Calculated properties

| crystal | symmetry | system | functional | remark | result |
|---|---|---|---|---|---|
| MgBi2O4 | C2/m, no. 12 | As atom occupying an O lattice site (As_O) (next to 1 Bi and 2 Mg), 1/16 substitution | LDA | doubtful | calculated widest gap near the Fermi level 0.507 eV |
| Sb6Se2Te7 | Cm, no. 8 | nanosheet, layer count 2 | HSE06+D3 | doubtful | ionization potential 4.91 eV |
| ZrRhZnIn | F-43m | neutral Zn-on-In antisite, 32-atom cell, from the pure elements | MS-B86bl | doubtful: it includes the strain energy of another functional's geometry | formation energy 0.34 eV |
| YCuS2 | P3m1, no. 156 | - | SevenNet-l3i5+D3(BJ) (machine-learned potential) | - | shear modulus (Hill average) 23.90 GPa; Young's modulus (Hill average) 65.55 GPa; elastic constant C11 131.6 GPa; elastic constant C12 60.76 GPa; elastic constant C13 59.03 GPa; elastic constant C33 143.5 GPa |
| Ca4Al5NiO13 | P1, no. 1 | two solute atoms far from each other | PBEsol | - | net spin moment of the cell 6 μB; largest spin moment on one atom 1.827 μB |
| Fr2WOCl5 | I4mm | (100) surface, 14.3 Å film | HISS | - | calculated band gap 0.00 eV |
| RuRh | P-3m1, no. 164 | - | rSCAN | - | density of states within about 0.4 eV of the Fermi level 1.171 states/eV per atom |
| ScTi2Co3 | P4/mmm | (101) surface, 11.3 Å film | PBEsol | - | work function 3.70 eV |
| Zr2Al3 | Fdd2 | W substituting for Zr, 1 in 12 | HSE06 | - | substitution energy 1.55 eV |
| BaSrPdAl | R3m | neutral Ba-on-Sr antisite, 28-atom cell, from the pure elements | SevenNet-0 (machine-learned potential) | - | formation energy -0.10 eV |
| InAl3P4 | Cm | neutral In vacancy, 48-atom cell | PBEsol | doubtful: the moment doesn't fit the electron count, so bands are partly filled on this k-mesh | calculated widest gap near the Fermi level 1.247 eV; calculated gap between filled and empty levels 0.000 eV |
| Pd12AuIn3 | P4/mmm | Pb substituting for In (site 2 of 2), 1 in 6 | r²SCAN | - | substitution energy 0.77 eV |